Computed values

Formula  Case  Functional  Relative energy (FM start = 0) [meV per V atom]
rutile VO2  spiral magnetic structure, 90° turn angle  PBEsol  47.32